Calculated properties

Nb2V6BeB4 (No. 140) was studied in DFT-r2SCAN, where its density equals 6.25 g/cc, its E_coh equals 5.91 eV atom⁻¹ and its density of states at the Fermi level equals 0.618 per eV per atom. Y2Mg3P4 (No. 187) was studied in r²SCAN+rVV10, where its density equals 3.30 g/cc, its energy relative to competing phases equals 166 meV per atom and its E_coh equals 4.27 eV atom⁻¹. Within DFT-r2SCAN, ScGa5As (No. 8) is found to have a density of 5.61 g/cc, an energy relative to competing phases of 60 meV per atom, an E_coh of 3.41 eV atom⁻¹ and a density of states at the Fermi level of 0.24 per eV per atom. Within DFT-r2SCAN, WBeB (No. 189) is found to have a density of 11.90 g/cc, an energy relative to competing phases of 49 meV per atom, an E_coh of 6.28 eV atom⁻¹ and a density of states at the Fermi level of 0.33 per eV per atom. Within DFT-r2SCAN, YVCo3 (P-3m1) is found to have a density of 6.73 g/cc, an energy relative to competing phases of 103 meV per atom, an E_coh of 4.64 eV atom⁻¹ and a density of states at the Fermi level of 0.52 per eV per atom. Measurements on KClO3 (monoclinic, P21/m) find a density of 2.32 g/cm³ (specific gravity). chlorate of potash (KClO3) (No. 217) was studied in DFT-r2SCAN, where its density equals 2.40 g/cc, its energy relative to competing phases equals 73 meV per atom and its E_coh equals 2.97 eV atom⁻¹. Within DFT-r2SCAN, TaB6 (No. 156) is found to have a density of 6.78 g/cc, an energy relative to competing phases of 207 meV per atom, an E_coh of 6.58 eV atom⁻¹ and a density of states at the Fermi level of 0.18 per eV per atom. Au2(O2)F6 (No. 88) was studied in r²SCAN+rVV10, where its density equals 5.55 g/cc, its energy relative to competing phases equals 46 meV per atom, its E_coh equals 2.75 eV atom⁻¹ and its density of states at the Fermi level equals 0.18 per eV per atom. Within r²SCAN+rVV10, GeIr2O7 (No. 14) is found to have a density of 9.36 g/cc, an energy relative to competing phases of 50 meV per atom, an E_coh of 5.04 eV atom⁻¹ and a density of states at the Fermi level of 0.25 per eV per atom. Pb2TiTcO6 (No. 12) was studied in DFT-r2SCAN, where its density equals 8.78 g/cc, its energy relative to competing phases equals 17 meV per atom and its E_coh equals 5.37 eV atom⁻¹. NdCu2O4 (C2/c) was studied in r²SCANh, where its density equals 6.90 g/cc. Measurements on NbSe2 (P63/mmc) find a density of 6480 kg/m³. 2H-niobium diselenide (No. 194) was studied in r²SCAN+rVV10, where its density equals 6.14 g/cc, its energy relative to competing phases equals -46 meV per atom, its E_coh equals 5.07 eV atom⁻¹ and its density of states at the Fermi level equals 0.28 per eV per atom.